Relaxed structures from a DFT study of one impact of a neutral 25 eV Kr atom on Si0.5Ge0.5(100)-(2×1), with one Cl on each dimer atom; incident along the normal, aimed at a point 0.1 Å from the highest Si atom, on a line that passes 0.64 Å from Cl 1.9 Å above the top and 0.10 Å from Si at the top

They can include metastable forms, forms that only their symmetry keeps from distorting, and reference structures, such as a clean host or a free molecule. Many lattices were held, and may come from another functional. Learned potentials proposed many of the starting structures, and made any amorphous part.

A slab after an impact (16 Cl, 56 Ge, 32 H and 56 Si atoms), relaxed in r2SCAN with the first 64 atoms held:
160
Lattice="11.0667 11.0667 0 -11.0667 11.0667 0 0 0 25.2" pbc="T T F"
H -0.812 1.961 2.027
H 0.814 3.579 2.035
H -3.577 4.716 2.039
H 1.926 4.693 2.019
H -1.945 6.337 2.039
H 3.593 6.367 2
H -6.345 7.495 2.027
H -0.819 7.492 2.04
H 4.722 7.495 2.027
H -4.719 9.117 2.04
H 0.82 9.111 2.042
H 6.348 9.117 2.04
H -9.136 10.231 2.012
H -3.603 10.232 2.009
H 1.931 10.231 2.012
H 7.464 10.232 2.009
H -7.471 11.91 2.008
H -1.937 11.904 2.006
H 3.596 11.91 2.008
H 9.13 11.904 2.006
H -6.362 12.985 2.013
H -0.812 13.028 2.027
H 4.704 12.985 2.013
H 0.814 14.645 2.035
H -4.697 14.669 2.013
H 6.37 14.669 2.013
H -3.577 15.783 2.039
H 1.926 15.76 2.019
H -1.945 17.403 2.039
H 3.593 17.434 2
H -0.819 18.559 2.04
H 0.82 20.177 2.042
Si 0 2.767 2.954
Si -2.767 5.533 2.954
Ge 2.767 5.533 2.954
Si -5.533 8.3 2.954
Si 0 8.3 2.954
Si 5.533 8.3 2.954
Ge -8.3 11.067 2.954
Ge -2.767 11.067 2.954
Ge 2.767 11.067 2.954
Ge 8.3 11.067 2.954
Ge -5.533 13.833 2.954
Si 0 13.833 2.954
Ge 5.533 13.833 2.954
Si -2.767 16.6 2.954
Ge 2.767 16.6 2.954
Si 0 19.367 2.954
Si 1.383 1.383 4.337
Ge -1.383 4.15 4.337
Si 4.15 4.15 4.337
Si -4.15 6.917 4.337
Si 1.383 6.917 4.337
Si 6.917 6.917 4.337
Ge -6.917 9.683 4.337
Ge -1.383 9.683 4.337
Ge 4.15 9.683 4.337
Ge 9.683 9.683 4.337
Ge -4.15 12.45 4.337
Si 1.383 12.45 4.337
Ge 6.917 12.45 4.337
Ge -1.383 15.217 4.337
Si 4.15 15.217 4.337
Si 1.383 17.983 4.337
Si 2.39 14.232 5.467
Si 2.736 2.792 5.663
Si 0.059 5.506 5.699
Ge 2.8 8.239 5.744
Si -2.79 8.288 5.687
Si 5.821 10.787 5.741
Si -5.509 11.039 5.707
Ge -5.496 16.567 5.724
Si 0.069 16.559 5.696
Ge 5.538 16.585 5.744
Si -2.693 19.25 5.675
Ge 2.766 19.337 5.737
Ge -2.7 2.707 5.777
Ge -11.043 11.084 5.761
Ge 0.05 11.097 5.798
Ge -2.712 13.784 5.783
Cl 3.536 12.473 5.906
Ge -1.367 6.907 6.993
Ge -6.937 12.439 6.981
Ge -1.335 17.899 7.028
Si -4.067 4.146 7.051
Si 1.377 4.107 7.118
Si -9.647 9.678 7.067
Si 1.504 9.687 7.086
Si -4.09 15.201 7.07
Si -1.33 1.36 7.231
Ge -6.904 6.908 7.234
Ge 4.209 6.88 7.239
Ge 7.107 9.451 7.237
Ge -4.142 9.653 7.156
Si -1.325 12.444 7.238
Si 1.321 15.239 7.246
Ge 4.818 11.862 7.634
Si -2.744 5.53 8.374
Ge 0.047 8.324 8.374
Si -8.273 11.033 8.363
Ge -5.505 13.818 8.361
Si -2.711 16.522 8.392
Ge 0.07 19.327 8.387
Ge 5.753 13.857 8.54
Si 0.059 2.73 8.561
Ge 2.751 5.455 8.599
Si -5.506 8.288 8.63
Si 2.896 10.831 8.613
Ge -2.705 11.031 8.625
Si 0.043 13.778 8.629
Si 5.62 8.189 8.714
Ge 8.441 10.976 8.676
Ge 2.745 16.58 8.671
Si -4.077 6.815 9.844
Si -6.956 9.731 9.838
Si -9.61 12.321 9.818
Ge -1.394 4.188 9.856
Ge 1.323 6.931 9.929
Si -1.252 9.608 9.905
Si 1.519 12.303 9.851
Ge -4.208 12.456 9.924
Ge -6.813 15.139 9.94
Si -3.977 17.823 9.878
Si -1.219 20.584 9.935
Ge 4.242 15.115 9.971
Ge -1.3 15.338 9.951
Ge 1.209 17.927 10.037
Si 4.193 9.56 10.097
Ge 6.989 12.394 10.113
Si -4.998 5.062 11.141
Si -0.494 5.994 11.126
Ge -2.221 7.747 11.07
Ge -8.797 8.804 11.084
Si -10.538 10.561 11.074
Si 0.531 10.559 11.109
Si -6.028 11.474 11.101
Ge -7.772 13.217 11.088
Ge -3.233 14.349 11.107
Si -4.973 16.101 11.113
Ge -2.087 18.678 11.145
Ge -3.229 3.315 11.236
Si 5.086 11.434 11.238
Ge 3.335 13.183 11.16
Ge 2.257 8.76 11.255
Si -0.363 16.911 11.58
Cl 0.025 0.05 12.984
Cl -5.488 5.626 13.046
Cl 8.177 8.391 13.028
Cl -5.539 10.961 13.02
Cl 0.029 11.149 13.005
Cl -5.468 16.654 13.024
Cl -0.023 5.509 13.057
Cl -2.757 8.289 13.099
Cl -8.308 13.704 13.13
Cl -8.262 8.395 13.151
Cl 5.49 11.038 13.206
Cl 2.767 13.734 13.175
Cl -2.771 13.873 13.177
Cl -2.678 2.983 13.302
Cl 2.564 8.241 13.332
